Computed values

With PBEsol, we obtain for orthorhombic SrCaMgPSb (Cmc2_1, #36) a bulk modulus K of 42 GPa.

Calculations on orthorhombic Al5Sb3O3 (Pmm2, #25) with PBEsol yield a bulk modulus K of 60 GPa.

Calculations on trigonal MgZn5Te6 (P3m1, #156) with PBEsol yield a bulk modulus K of 47 GPa.

With PBEsol, we obtain for Cd4SnSiO8 (P2/m) a bulk modulus K of 159 GPa.

With PBEsol, we obtain for tetragonal CaAl2S4 (I422, #97) a bulk modulus K of 44 GPa.

Calculations on tetragonal Ta3WMo2 (P4/mmm, #123) with PET-OMat-S (machine-learned potential) yield a bulk modulus K of 226 GPa.

In the lab, ZrGeO4 (I41/a) shows a bulk modulus of 238 GPa. With PBEsol, we obtain for orthorhombic ZrGeO4 (Cmmm, #65) a bulk modulus K of 218 GPa.

With PET-OMAD-S (machine-learned potential), we obtain for monoclinic Rb2MgZnSTe2 (Cm, #8) a bulk modulus K of 20 GPa.

Calculations on monoclinic Cs2Rb2TlBr5 (C2, #5) with HSE06 yield a bulk modulus K of 12 GPa.

Calculations on PdAuAgIn (P42/mmc) with PBEsol yield a bulk modulus K of 142 GPa.

With PBEsol, we obtain for rhombohedral RaPdBr6 (R-3m, #166) a bulk modulus K of 22 GPa.

Calculations on tetragonal Ag2HgO4 (I4_1/a, #88) with PET-OMat-S+D3(BJ) (machine-learned potential) yield a bulk modulus K of 99 GPa.

With MACE-MPA-0 (machine-learned potential), we obtain for hexagonal HfNi6Ge (P-6m2, #187) a bulk modulus K of 171 GPa.

Calculations on tetragonal SrAgAuGe2 (I-4m2, #119) with PET-OMat-S (machine-learned potential) yield a bulk modulus K of 62 GPa.

Calculations on rhombohedral In2Al5P3As4 (R3m, #160) with SevenNet-0 (machine-learned potential) yield a bulk modulus K of 65 GPa.

Calculations on monoclinic Ti2VGeSi5 (C2, #5) with PBEsol yield a bulk modulus K of 159 GPa.

Calculations on tetragonal CaAuCuSi2 (I-4m2, #119) with PBEsol yield a bulk modulus K of 105 GPa.

With PBEsol, we obtain for rhombohedral PdPt2Te6 (R-3, #148) a bulk modulus K of 68 GPa.

Calculations on tetragonal ordered Hf0.25Zr0.75GaSb (I4mm, #107) with PET-MAD-S 1.6 (machine-learned potential) yield a bulk modulus K of 82 GPa.

Calculations on tetragonal Cu2GaBSe4 (I-4, #82) with LDA yield a bulk modulus K of 92 GPa.

With HISS, we obtain for KNaSbH (P3m1) a bulk modulus K of 14 GPa.

With PBEsol, we obtain for LaScPtSi2 (I-4m2) a bulk modulus K of 118 GPa.

Calculations on orthorhombic HfTeH2 (Pmn2_1, #31) with HSE06 yield a bulk modulus K of 91 GPa.

Calculations on orthorhombic Nb4CN3 (Fmm2, #42) with MACE-MPA-0 (machine-learned potential) yield a bulk modulus K of 360 GPa.